First-principles data

Task: estimate the r2SCAN result for MgGaF5 (#15).
Answer: crystal density 3.80 g cm⁻³, energy relative to competing phases 66 meV atom⁻¹ and cohesive energy per atom 4.51 eV atom⁻¹

Task: estimate the HSE06 result for Rb3NaNb4(PO4)8 (P1) (no spin).
Answer: crystal density 2.98 g cm⁻³

Q: What does r2SCAN give for TiMnIr2 (P4/mmm)?
A: The crystal density is 14.15 g cm⁻³, the energy relative to competing phases is -57 meV atom⁻¹, the cohesive energy per atom is 6.30 eV atom⁻¹ and the total density of states (TDOS) at E_F is 0.31 per eV per atom.

Task: estimate the r2SCAN+rVV10 result for RbBiCl4 (#36).
Answer: crystal density 3.71 g cm⁻³, energy relative to competing phases 37 meV atom⁻¹ and cohesive energy per atom 3.05 eV atom⁻¹

Task: estimate the r2SCAN result for W7Mo5 (Cmmm).
Answer: crystal density 15.47 g cm⁻³, energy relative to competing phases 7 meV atom⁻¹, cohesive energy per atom 6.99 eV atom⁻¹ and total density of states (TDOS) at E_F 0.46 per eV per atom

Q: What does r2SCAN+rVV10 give for Na8SnSb4 (#227)?
A: The crystal density is 3.29 g cm⁻³, the energy relative to competing phases is -4 meV atom⁻¹ and the cohesive energy per atom is 2.33 eV atom⁻¹.

Q: What does r2SCAN give for Zr3TiSn4O12 (#6)?
A: The crystal density is 5.78 g cm⁻³, the energy relative to competing phases is 141 meV atom⁻¹ and the cohesive energy per atom is 6.05 eV atom⁻¹.

Task: estimate the r2SCAN result for SrCaLaNbO6 (Pc).
Answer: crystal density 5.36 g cm⁻³, energy relative to competing phases -10 meV atom⁻¹ and cohesive energy per atom 6.50 eV atom⁻¹

Task: estimate the r2SCAN result for Fe3NiP2 (#26).
Answer: crystal density 7.29 g cm⁻³, energy relative to competing phases 57 meV atom⁻¹, cohesive energy per atom 4.56 eV atom⁻¹ and total density of states (TDOS) at E_F 0.39 per eV per atom

Q: What does r2SCAN give for Th5GeSe4 (Immm)?
A: The crystal density is 9.63 g cm⁻³, the energy relative to competing phases is 5 meV atom⁻¹, the cohesive energy per atom is 5.97 eV atom⁻¹ and the total density of states (TDOS) at E_F is 0.64 per eV per atom.

Task: estimate the r2SCAN result for wolframite-type ScTaO4.
Answer: crystal density 6.89 g cm⁻³ and cohesive energy per atom 7.37 eV atom⁻¹

Task: estimate the PBEsol result for Sc2Co5GaB2 (P4/mbm).
Answer: crystal density 7.27 g cm⁻³, energy relative to competing phases -57 meV atom⁻¹ and total density of states (TDOS) at E_F 0.41 per eV per atom